Simulation summary

AlPO4 [I-4], neutral O vacancy, under -1% of biaxial strain in the (001) plane, 48-atom cell / HSE06@PBE / calculated maximum gap around the Fermi energy: 6.698 eV / calculated electronic gap between occupied and empty levels: 6.698 eV [experiment: undoped AlPO4 (phase not stated): optical gap = 8.1 eV]
Al2AsSb [P-4m2], P substituting for As, 1 in 8 / TPSS / calculated maximum gap around the Fermi energy: 0.800 eV / calculated electronic gap between occupied and empty levels: 0.800 eV
HfTiO4 [#11], phosphorus on the oxygen site (next to 1 Ti), substituted fraction x = 1/32 / r2SCAN / calculated maximum gap around the Fermi energy: 1.521 eV / calculated electronic gap between occupied and empty levels: 0.000 eV [experiment: HfTiO4 (orthorhombic, Pbcn): optical gap = 3.42 eV (film, annealed, indirect allowed transition, XPS Hf:Ti 0.38:0.62, optical absorption)]
cubic Gd2O3, neutral interstitial lithium, 40 atoms/cell / PBE / calculated maximum gap around the Fermi energy: 2.835 eV / calculated electronic gap between occupied and empty levels: 0.000 eV [experiment: undoped Gd2O3 (Ia-3): band gap = 5.5 eV]